Within r2SCAN, an O atom (bonded to 3 In; 3.98 Å from the defect) at interstitial H (charge -1; as a hydroxyl; nearest metals Zn at 2.4 Å, In at 2.5 Å, Zn at 2.7 Å, In at 2.8 Å and In at 3.0 Å) in a-In–Ga–Zn–O with cation ratio In:Ga:Zn = 4:1:1 (remark: such values missed their lab check; a learned potential made the glass; it may ionize in a larger cell; metals trap two of the electrons, and in HSE06 such forms are almost never as stable as charge +1) is found to have a C_Q(¹⁷O) of 5.17 MHz and a quadrupolar asymmetry parameter ηQ of 0.69. Within PBEsol on rescaled r²SCAN geometries, a pair of carbon and oxygen interstitials in cobalt metal (Co) in Fm-3m (supercell of 108 sites, d(C–O) = 4.31 Å, no host neighbors in common, CN(C–Co) = 6, CN(O–Co) = 6) (remark: not checked against measurements) is found to have an E_bind (> 0 attractive, < 0 repulsive) of -0.047 eV. The removal of one surface atom as CI4(g) on H-terminated 4H-SiC(000-1) (one H per top C) with 12.2 H per nm² replaced by I (0.98 nm² supercell) was studied in RPBE//r²SCAN+rVV10 (remark: not checked against measurements; a rebuilt layer, which a real surface needn't reach; an upper bound; on the hexagonally stacked one of this polytype's two terraces), where its ΔE_rem (minimum over sites found, any ligands supplied by the surface) equals 4.16 eV. the aqueous cleavage of the Al-O bond of AlF2(H2O)-OAl(OH)2(H2O) (a cluster model of Al2O3) by HCl (3 further explicit waters, etchant at 1 mol/L, its parts already together, a path on which the metal first binds the new group) was studied in ωB97M-V/SMD//B3LYP-D4 (remark: this method missed its lab check; includes the metal's uptake of water; the metal may hold too few waters; forms with a further bridge, which can be much lower, were left out), where its ΔGRC relative to isolated reactants (T = 25 °C) equals -58.8 kJ mol⁻¹, its G(TS1) − G(separated reactants) for Al–Cl formation at 25 °C equals -33.2 kJ mol⁻¹, its G_rel of the intermediate after coordination of a new non-water ligand to the metal and before bond cleavage (25 °C, reference: separated reactants) equals -46.0 kJ mol⁻¹ and its Gibbs free energy of the product complex relative to the separated reactants at 25 °C equals -32.2 kJ mol⁻¹. Within r²SCAN+rVV10, a surface Ga atom (bonded to 3 As, and to O of the adsorbate; 0.5 Å below the adsorbate-free surface's top heavy atom) beside intact adsorbed hexafluoroacetylacetone (enol) on bare (110) face of In0.5Ga0.5As (adsorbed at a surface density of 0.69 × 10¹⁴ per cm²) (remark: the alloy is an ordered stand-in) is found to have a minimum Ga–As bond length of 2.45 angstrom, a distance from Ga to its farthest bonded As neighbor of 2.52 angstrom and a d(Ga–O_ads) of 1.94 angstrom. Within rev-vdW-DF2, the reaction cyclo[C(CH3)(NCH3)N(CH3)SiH]* → SiHC(CH3)(NCH3)2* on Ni/Si-terminated NiSi(010) (axes b < a < c) (remark: not checked against measurements) is found to have a reaction energy E_rxn, non-interacting separate adsorbates of -0.20 eV. Within r2SCAN, a nearest-neighbor Zr_Si–S_O pair in quartz (silicon dioxide) in P3_221 (charge state +2) is found to have an atoms-in-molecules (AIM) charge of one oxygen atom 1.5 Å from the defect's center of -1.32 e, an O Bader charge averaged over 2 atoms located 2.2 Å from the center of the defect of -1.38 e, an atoms-in-molecules (AIM) charge of one silicon atom 2.9 Å from the defect's center of 3.11 e, an atoms-in-molecules (AIM) charge of one silicon atom 3.1 Å from the defect's center of 3.21 e, an atoms-in-molecules (AIM) charge of one silicon atom 3.4 Å from the defect's center of 3.22 e and an atoms-in-molecules (AIM) charge of one oxygen atom 3.5 Å from the defect's center of -1.61 e. Within HSE06, the point defect Pd_i in hafnium zirconate (HfZrO4) in P-1 (ordered compound, μi set to the pure elements) (remark: a lower state may be missing; a hybrid suits this metal reservoir poorly; not checked against measurements) is found to have a formation energy in the -2 charge state with the Fermi level at the valence band maximum of 13.72 eV. Within transition-state theory on ωB97M-V//r²SCAN+rVV10, the reaction H2(g) + Cl* → H* + HCl(g) (exchange with a surface group; the molecule's H atom bonds to the surface group's Cl atom, and the rest of the molecule stays on the surface) at a surface Ga atom on otherwise clean A-face GaAs(111) in the 2×2 reconstruction (neighbouring As atom carrying H, lateral cell area 1.66 nm²) (remark: not checked against measurements; the products lie above the transition state; this method's largest rise lies between other states) is found to have a log10 of the reaction rate per free site in s⁻¹ from the gas at 1 Torr and 400 °C of -1.8, a log10 of the reaction rate per free site in s⁻¹ from the gas at 1 Torr and 550 °C of -0.4 and a log10 of the reaction rate per free site in s⁻¹ from the gas at 1 Torr and 700 °C of 0.6. Within r2SCAN, an O atom (bonded to 1 In, 1 Ga and 1 Zn; to 1 In, 1 Ga and 2 Zn without the defect; 3.27 Å from the defect) at an O vacancy holding one H (charge +1; as H on metal; the missing O was bonded to 1 In, 1 Ga and 2 Zn; nearest metals Ga at 1.8 Å, Zn at 2.2 Å, In at 2.5 Å, Zn at 2.9 Å and Ga at 3.2 Å) in amorphous In-Ga-Zn oxide (In:Ga:Zn = 1:1:2) (remark: such values missed their lab check; a learned potential made the glass) is found to have a C_Q(¹⁷O) of 5.40 MHz and a quadrupolar asymmetry parameter ηQ of 0.21. the gas-phase insertion SiH(N(CH3)2)3 + SiF2 → CH3N(CH3)Si(N(CH3)2)(SiHF2)N(CH3)CH3 was studied in ωB97M-V//ωB97X-D3(BJ), where its Eckart tunneling correction factor for the highest transition state at 100 °C equals 1.1, its Eckart tunneling correction factor for the highest transition state at 200 °C equals 1.1, its Eckart tunneling correction factor for the highest transition state at 300 °C equals 1 and its Eckart tunneling correction factor for the highest transition state at 400 °C equals 1. Within PBE0-D3(BJ)//ωB97X-D3(BJ), the gas-phase reaction Ru(cyclo[CHCHCHCHN])(EtCp) + SiH(OSiH3)3 → RuH(cyclo[CHCHCHCHN]) + Si(OSiH3)3(cyclo[C(CH2CH3)CHCHCHCH]) (second reactant: a molecular model of a hydride; surface modeled: silica) (remark: not checked against measurements) is found to have a 298 K enthalpy of the transition structure for elementary step 2 of 2 on the singlet PES relative to infinitely separated reactants of 201.5 kJ mol⁻¹.